DFT results

- a-InGaZnO₄ (low density, 5.53 g/cc), O atom (bonded to 3 In and 1 Zn; 3.99 Å from the defect) at interstitial H (charge -1; as a hydroxyl; nearest metals Ga at 2.4 Å, Zn at 2.5 Å, Zn at 2.5 Å, Zn at 2.9 Å and Ga at 3.1 Å): HSE06 on r²SCAN geometries (remark: such values missed their lab check; a learned potential made the glass; it may ionize in a larger cell; metals trap two of the electrons, and in HSE06 such forms are almost never as stable as charge +1; includes a lasting rearrangement of the glass) ¹⁷O quadrupolar coupling constant C_Q 2.21 MHz